Computed values

With rev-vdW-DF2//r2SCAN+rVV10, we obtain for the reaction O-H* + Hf(OiPr)4 → O-Hf(OiPr)3* + iPrOH (Hf(OiPr)4 = tetraisopropoxohafnium) on amorphous HfO2 surface bearing 6.7 OH groups per nm² (lateral cell area: 2.39 nm²) (remark: not checked against measurements; one patch of a glass that a learned potential made) a reaction energy with the products still adsorbed, referenced to the separated reactants of -2.24 eV, a net reaction energy with reactants and products at infinite separation of -1.50 eV, a ΔE, separated reactants → separated products, annealed surface of -1.64 eV and a by-product desorption energy of 0.74 eV.

With r2SCAN+rVV10, we obtain for the reaction N-H* + HfCl4 → N-HfCl3* + HCl on β-Si3N4(0001) slab with surface densities of 6.0 nm⁻² for Cl and 6.0 nm⁻² for NH (lateral cell area: 1.50 nm²) (remark: not checked against measurements) a reaction energy with the products still adsorbed, referenced to the separated reactants of 1.76 eV, a net reaction energy with reactants and products at infinite separation of 1.91 eV and a by-product desorption energy of 0.15 eV.

With optB88-vdW//r2SCAN+rVV10, we obtain for the reaction Ru(cymene)(chd·H)* + H2 → RuH(cymene)(chd·H)* + H* (with that H on an atom that held the fragment) on amorphous SiO2 at an OH density of 4.1 per nm² on which Ru(cymene)(chd) has bound as O-Ru(cymene)(chd·H)* by taking H from a surface O-H* (lateral cell area: 1.45 nm²) (remark: not checked against measurements; a product has no bond to the surface, and might desorb; one patch of a glass that a learned potential made; other bonds change too; the precursor's own reaction is doubtful; the slab has a lower form) a reaction energy with the products still adsorbed, referenced to the separated reactants of -0.60 eV.

Calculations on the reaction [C4H9S]* + WF6 → F* + [C4H9S]WF5* at a full inhibitor layer of butanethiol (bound by BuSH → C4H9S* + ½ H2; 6.1 per nm²), less one molecule per cell, on bare W(110) (1.48 nm² cell) with optB88-vdW//r2SCAN+rVV10 (remark: not checked against measurements; the reference layer relaxed to a lower form) yield a reaction energy with the products still adsorbed, referenced to the separated reactants of -1.39 eV and a net reaction energy with reactants and products at infinite separation of 2.48 eV.

Calculations on the reaction MoCl5 → MoCl4(Cl)* + Cl* (in which the surface's Si-Cl bond parts, with what it took from the surface in brackets) on silicon (100) surface, 2×1 dimer reconstruction, with one chlorine atom on each dimer atom (lateral cell area: 1.18 nm²) with r2SCAN+rVV10 (remark: not checked against measurements) yield a reaction energy with the products still adsorbed, referenced to the separated reactants of -0.36 eV.

With rev-vdW-DF2//r2SCAN+rVV10, we obtain for the reaction [C5H8N]* + Ru(EtCp)2 → EtCp* + [C5H8N]Ru(EtCp)* (Ru(EtCp)2 = bis(ethylcyclopentadienyl)ruthenium) at a full inhibitor layer of pentanenitrile (bound by BuCN → C5H8N* + ½ H2; 2.8 per nm²), less one molecule per cell, on bare TiN(100) (1.78 nm² cell) (remark: not checked against measurements) a reaction energy with the products still adsorbed, referenced to the separated reactants of 0.17 eV.

With HSE06-D3(BJ)//r2SCAN+rVV10, we obtain for the reaction Hf(MeCp)2Me2 → Hf(MeCp)2Me* + Me* (Hf(MeCp)2Me2 = dimethylbis(methylcyclopentadienyl)hafnium) on amorphous MoO3 with 4.1 OH per nm² (a model of molybdenum's native oxide) (1.46 nm² cell) (remark: not checked against measurements; one patch of a glass that a learned potential made) a reaction energy with the products still adsorbed, referenced to the separated reactants of -1.96 eV.

Calculations on the reaction O-H* + RuO4 → O-RuO3(OH)* on amorphous InGaZnO4 surface bearing 6.9 OH groups per nm² (lateral cell area: 1.16 nm²) with HSE06-D3(BJ)//r2SCAN+rVV10 (remark: not checked against measurements; its electronic state is in doubt; one patch of a glass that a learned potential made; the slab has a lower form) yield a reaction energy with the products still adsorbed, referenced to the separated reactants of 0.35 eV.

With r2SCAN+rVV10, we obtain for the reaction HfCl4 → HfCl3* + Cl* at a full inhibitor layer of p-toluidine (bound by toluidine → C7H8N* + ½ H2; 4.0 per nm²) on Cu (111), bare (lateral cell area: 1.48 nm²) (remark: not checked against measurements; the inhibitors move aside, over an unknown barrier) a reaction energy with the products still adsorbed, referenced to the separated reactants of -0.14 eV.

With rev-vdW-DF2//r2SCAN+rVV10, we obtain for the reaction Ge-H* + RuCp2 → Ge-Ru(C5H5)* + CpH (RuCp2 = bis(cyclopentadienyl)ruthenium) on Si0.5Ge0.5(100)-(2×1), with one H on each dimer atom (1.22 nm² cell) (remark: not checked against measurements; one random arrangement of the alloy) a reaction energy with the products still adsorbed, referenced to the separated reactants of 1.03 eV, a net reaction energy with reactants and products at infinite separation of 1.79 eV and a by-product desorption energy of 0.76 eV.

Calculations on the reaction MoO2Cl2 → MoO2Cl* + Cl* at a full inhibitor layer of aniline (bound by aniline → C6H6N* + ½ H2; 3.9 per nm²), less one molecule per cell, on bare TaN(100) (cubic, distorted) (lateral cell area: 1.54 nm²) with r2SCAN+rVV10 (remark: not checked against measurements; its electronic state is in doubt; the ideal slab's distortion is peculiar to this cell) yield a reaction energy with the products still adsorbed, referenced to the separated reactants of -6.75 eV.

With r2SCAN+rVV10, we obtain for the reaction Ir(MeCp)(chd) → C12H14Ir* + H* (by C-H scission; Ir(MeCp)(chd) = (1,3-cyclohexadiene)(methylcyclopentadienyl)iridium) on Ru (0001), bare (lateral cell area: 1.01 nm²) (remark: not checked against measurements) an E(adsorbed products) − E(separated reactants), with the surface annealed of -3.92 eV.